Calculated properties

Formula  Symmetry  Case  observed  Theory  Remark  Surface energy [J/m2]
orthorhombic Mg3SSe2(100) slab  No. 71  t_film = 9.5 Å  -  PBEsol  -  0.91
monoclinic AgCuNiSn(010) slab  No. 11  t_film = 6.5 Å  -  r²SCAN  -  1.04
monoclinic KICl2(001) slab  No. 15  t_film = 17.3 Å  -  LDA  doubtful: it includes the strain energy of another functional's geometry  0.10
hexagonal MnNi3(0001) slab  No. 194  t_film = 8.1 Å  -  HISS  doubtful: it includes the strain energy of another functional's geometry  1.04
orthorhombic V5Al(100) slab  No. 65  t_film = 6.4 Å  -  BEEF-vdW  doubtful: it includes the strain energy of another functional's geometry  2.50
rhombohedral Sc2Te3(10-11) slab  No. 167  t_film = 8.9 Å  -  HISS  doubtful: it includes the strain energy of another functional's geometry  0.75
orthorhombic BaSnS3(001) slab  No. 62  t_film = 14.5 Å  -  HSE06  -  0.55
ZrTiCu  I4mm  (110) surface, 8.6 Å film  -  PBEsol  -  2.04
orthorhombic LaNiAu2(010) slab  No. 63  t_film = 14.6 Å  -  PBEsol  -  1.16
tetragonal BaCuSe2(100) slab  No. 129  t_film = 9.1 Å  -  r²SCAN  -  0.55
orthorhombic Ta3Nb2Fe(010) slab  No. 65  t_film = 13.5 Å  -  HSE06  doubtful: it includes the strain energy of another functional's geometry  2.49
orthorhombic Li5ReN4(010) slab  No. 59  t_film = 13.4 Å  -  MS-PBEl  doubtful: it includes the strain energy of another functional's geometry  0.89
cubic LiMgN(110) slab  No. 216  t_film = 7.0 Å  -  WC  doubtful: it includes the strain energy of another functional's geometry  1.42
cubic TiCoNiZn(110) slab  No. 216  t_film = 6.1 Å  -  r²SCAN  -  2.13
orthorhombic Rb2MgHF3(100) slab  No. 71  t_film = 4.0 Å  -  HSE06  -  0.28
GdPt2In  P63/mmc  (10-10) surface, 3.9 Å film  -  r²SCAN  doubtful: it includes the strain energy of another functional's geometry  1.66
Cr  Pm-3n  (001) surface, 12.9 Å film  Cr (bcc, Im-3m): mean surface energy 2.2 J/m²  PBEsol  -  3.83
tetragonal HfPdCu(100) slab  No. 107  t_film = 8.4 Å  -  r²SCAN+SOC  doubtful: it includes the strain energy of another functional's geometry  2.38
tetragonal ordered Hf0.5Zr0.5TaSi(100) slab  No. 107  t_film = 9.5 Å  -  r²SCAN+SOC  doubtful: it includes the strain energy of another functional's geometry  2.58
rhombohedral LiLuTe2(11-20) slab  No. 166  t_film = 14.7 Å  -  r²SCAN+SOC  doubtful: it includes the strain energy of another functional's geometry  0.64
tetragonal Ca4BiTe2I(100) slab  No. 139  t_film = 12.7 Å  -  r²SCAN  -  0.33
monoclinic Ba2SrSn2Sb4(010) slab  No. 12  t_film = 8.0 Å  -  PBEsol  -  0.49
orthorhombic Pt5AgZn6(010) slab  No. 65  t_film = 18.0 Å  -  r²SCAN+SOC  doubtful: it includes the strain energy of another functional's geometry  1.70
tetragonal La4YAu5(110) slab  No. 123  t_film = 5.2 Å  -  PBEsol  -  0.87